Calculated properties

Ge3Si2C (P3m1) (under biaxial strain of +2% in the (10-10) plane) was studied in GFN1-xTB (tight binding), where its calculated energy band gap equals 0.00 eV.
WZr8 (I4/mmm) (under biaxial strain of +0.5% in the (001) plane) was studied in DFT-r2SCAN, where its lattice constant a equals 10.89 Å, its unit-cell edge length c equals 3.383 Å, its density ρ equals 7.562 g/cm^3, its average distance from each atom to its closest neighbor equals 2.971 Å, its smallest first-neighbour distance of zirconium equals 2.886 Å and its distance from zirconium to the furthest atom in its first coordination sphere equals 3.795 Å.
Within HSE06+D3, carbon subsulfide (C3S2) (Cmce) ([100], [010] shear strain component = +1.5%) is found to have an average distance from each atom to its closest neighbor of 1.380 Å, a smallest first-neighbour distance of sulfur of 1.542 Å and a distance from sulfur to the furthest atom in its first coordination sphere of 1.542 Å.
Within PET-OMat-S (machine-learned potential), PdAgCo4 (P4/mmm) is found to have a formation enthalpy of 0.16 eV/atom.
Ir3P2 (P-4m2) was studied in DFT-r2SCAN, where its near-Fermi-level density of states (DOS, window half-width ≈ 0.2 eV) equals 0.597 states/eV per atom.
Hf2FeSi (Cmcm) was studied in DFT-r2SCAN, where its V/N equals 16.4 Å³/atom.
Ru6NbTi5 (Immm) was studied in PET-OMAD-S (machine-learned potential), where its bulk modulus B_0 equals 212 GPa.
MgZn6Te7 (R3m) was studied in MS0 (remark: doubtful: it includes the strain energy of another functional's geometry), where its formation enthalpy equals -0.51 eV/atom.
IrSr2 (I4/mcm) was studied in DFT-PBEsol, where its formation enthalpy equals -0.05 eV/atom.
CsGeI2Br (Pmmm) was studied in DFT-r2SCAN (remark: doubtful), where its electron effective mass equals 0.20 m_e.
La4BiSe2S (Fmmm) was studied in SevenNet-l3i5 (machine-learned potential), where its Hill-averaged shear modulus G_H equals 25.25 GPa, its aggregate Young's modulus Y (VRH) equals 67.45 GPa, its Poisson's ratio (Voigt–Reuss–Hill average) equals 0.336, its speed of sound (longitudinal, polycrystalline) equals 3.924 km s⁻¹, its aggregate shear-wave velocity V_S equals 1.951 km s⁻¹ and its Debye temperature Θ_D from the average sound velocity equals 210.1 K.
CuAgC4N6 (Amm2) (+2% biaxial strain in the (001) plane) was studied in PET-OMat-S (machine-learned potential) (remark: doubtful: it relaxed to a cell whose proportions differ from the given one's by over 8%), where its strain energy equals 1.039 meV atom⁻¹ and its average in-plane normal stress (+ tensile, − compressive) equals 0.447 GPa.
Within DFT-r2SCAN, AuAgLa2O4 (P-1) (-1% axial strain in the [010] direction) is found to have a strain energy of 0.511 meV atom⁻¹ and a uniaxial stress σ (positive in tension) of -0.849 GPa.
Within MS0, UCoSb2 (P4/nmm) (remark: not the ground state) is found to have a near-Fermi-level density of states (DOS, window half-width ≈ 0.2 eV) of 0.938 states/eV per atom, a spin polarization near the Fermi level of 52.13 % and a largest on-site spin moment of 1.395 Bohr magnetons.
Within DFT (LDA), Mo4GaTe4Se4 (F-43m) (remark: doubtful: the smearing may have much effect on the result) is found to have a total magnetic moment per atom of 0.00 Bohr magnetons per atom.
Pd2ZrLaGe2 (P-3m1) was studied in DFT-PBEsol, where its V/N equals 19.6 Å³/atom.